At the r²SCAN on r²SCAN+rVV10 geometries level, a surface Cu atom (bonded to 9 Cu, and to N of the adsorbate; 0.1 Å above the adsorbate-free surface's top heavy atom; one of 3 alike) beside adsorbed atomic N on bare Cu(111) slab (θ = 1.14 nm⁻²) shows a Q_Bader of Cu (ground state) of 0.22 e and a Bader charge on Cu in the core-hole state, including the charge of the hole of 0.67 e.